Simulation summary

At the PBEsol level, cubic GaTlCs$_{2}$Cl$_{6}$ in Fm$\bar{3}$m (remark: without LO-TO splitting) shows a highest optical phonon frequency at Γ of 282 1/cm.
At the PBEsol level, monoclinic Sn$_{5}$PbTe$_{6}$ in C2/m shows an E$_{form}$ of -0.30 eV per atom.
According to PBEsol, tetragonal AlNiSc$_{2}$ in P4/mmm (remark: without LO-TO splitting) has a highest optical phonon frequency at Γ of 284 1/cm.
At the r2SCAN level, rhombohedral Mg$_{2}$Ti$_{3}$ in R$\bar{3}$m (-0.8% equibiaxial strain in (0001)) shows a lattice parameter along the a axis of 4.705 Å, a unit-cell edge length c of 14.62 Å, a crystal density of 3.416 g cm⁻³, a mean nearest-neighbour distance of 2.874 Å, a minimum first-shell distance around Ti of 2.865 Å and a maximum distance from Ti to its first-shell neighbors of 2.982 Å.
According to PBEsol, cubic In$_{6}$Cd$_{4}$O$_{12}$Te in I$\bar{4}$3m has a conduction-band effective mass of 0.13 m_e.
According to WC, monoclinic Ag$_{2}$Au$_{3}$ in C2/m (at 8 GPa) has a computed band gap E$_{g}$ of 0.00 eV.
According to HSE06, orthorhombic HgMg$_{4}$Se$_{2}$Te$_{3}$ in Imm2 has a computed E$_{g}$^dir of 1.958 eV.
At the r2SCAN level, rhombohedral CdBeSSe in R3m shows a volume of 21.1 Å^3/atom.
At the SevenNet-l3i5 (machine-learned potential) level, tetragonal Nb$_{2}$LuYO$_{8}$ in I$\bar{4}$ shows a volume of 12.5 Å^3/atom.
According to HLE16, trigonal BeCaAsH in P3m1 has a mean clamped-ion dielectric constant of 8.290 and a directionally averaged long-wavelength refractive index of 2.879.
According to DSH, cubic VAu$_{3}$Se$_{4}$ in P$\bar{4}$3m (-0.75% equibiaxial strain in (110)) has a computed band gap E$_{g}$ of 1.55 eV.
According to r2SCAN, ScTiRuFe in F-43m (remark: doubtful) has a crystal density of 6.970 g cm⁻³, a mean nearest-neighbour distance of 2.683 Å, a lattice parameter along the a axis of 6.197 Å and a mean distance between the titanium site and the 8 closest atoms of 2.683 Å.